With GW (G0W0@r2SCAN), we obtain for HfSSe [P3m1] (-4.5% biaxial strain in the (0001) plane, other dimensions held) a calculated minimum vertical band gap of 2.010 eV.
Calculations on Al₃Fe₂ [P-3m1] with EAM (force field) yield a mean atomic volume of 16.1 Å³/atom.